* bare W(110), reaction Ru(dmpd)2 → C14H21Ru* + H* (by C-H scission; Ru(dmpd)2 = bis(2,4-dimethylpentadienyl)ruthenium), 1.13 nm² cell, gas at 10 Pa: transition-state theory on optB88-vdW//r²SCAN+rVV10 (remark: r2SCAN+rVV10 missed its lab check on sticking probabilities; crowded by its periodic images) log10 of the reverse rate constant in s⁻¹ at 250 °C 3.2, decadic logarithm of the reaction probability per incident molecule at 250 °C 0.0